{"formula": "Ni₂La₂I", "sg": "P6̄m2", "xc": "PBEsol+SOC", "density of states within about 0.2 eV of the Fermi level [states/eV per atom]": 0.927}